DFT results

cubic SrTiO3 (Pm-3m), uniaxially strained by +2% along [110], zero transverse strain | DFT-PBEsol | mean nearest-neighbour distance: 2.115 Å | distance from oxygen to the closest atom in its first coordination shell: 1.946 Å | distance from O to its farthest first-shell neighbor: 1.965 Å
Ti4GaC2Bi (P-6m2), +1.5% uniaxial strain along [0001], other dimensions held | DFT-PBE | mean nearest-neighbour distance: 2.354 Å | distance from gallium to the closest atom in its first coordination shell: 2.889 Å | distance from Ga to its farthest first-shell neighbor: 3.187 Å